First-principles data

compound & symmetry & functional & remark & energy of mixing from BaCuSb and SrCuSb in the P63/mmc structure [meV/atom] \\
\hline
BaSrCu2Sb2 & Imm2 & rev-vdW-DF2 & doubtful: it includes the strain energy of another functional's geometry & 10.03 \\